First-principles data

With r2SCAN+rVV10, we obtain for BaCaSi (Pnma, #62) a formation energy of -0.55 eV/atom.

Calculations on Mg3AlP3 (R3m, #160) with r2SCAN yield a formation energy of -0.72 eV/atom.

Calculations on PbSb2O6 (P-31m) with r2SCAN+rVV10 yield a formation energy of -1.60 eV/atom.

Calculations on Ba3PdO (Pnma, #62) with r2SCAN+rVV10 yield a formation energy of -1.35 eV/atom.

Calculations on Pr2Rh3Ge (R-3m, #166) with r2SCAN yield a formation energy of -0.83 eV/atom.

With r2SCAN+rVV10, we obtain for Cd2Zr3Te8 (R-3m, #166) (non-spin-polarized) a formation energy of -0.76 eV/atom.

Calculations on ZnSeO3 (zinc selenite) (Pnma, #62) with r2SCAN yield a formation energy of -1.15 eV/atom. When ZnSeO3 (β) is measured, the formation enthalpy is -652.7 kJ/mol, or -1.353 eV/atom (298 K, approximate, derived from dissolution enthalpy, acid solution calorimetry).

Calculations on La3PS3 (R3c, #161) with r2SCAN yield a formation energy of -2.33 eV/atom.

Calculations on Li5Cr3O7 (P21/m, #11) with r2SCAN yield a formation energy of -2.32 eV/atom.

With r2SCAN+rVV10, we obtain for Mg2PdAg (P4/mmm) a formation energy of -0.45 eV/atom.

With r2SCAN, we obtain for NaSr2Pd2 (Immm) a formation energy of -0.42 eV/atom.

With r2SCAN, we obtain for ordered K2Mg0.5Cd0.5O2 (I222, #23) a formation energy of -1.58 eV/atom.

Calculations on FeIBr (P2221, #17) with r2SCAN+rVV10 yield a formation energy of -0.46 eV/atom.

Calculations on V2BC (Cmcm, #63) with r2SCAN+rVV10 yield a formation energy of -0.74 eV/atom.

With r2SCAN+rVV10, we obtain for Pb3Br2F4 (P-3m1, #164) a formation energy of -2.04 eV/atom.

With r2SCAN+rVV10, we obtain for ZrAsTe (Immm) a formation energy of -1.04 eV/atom.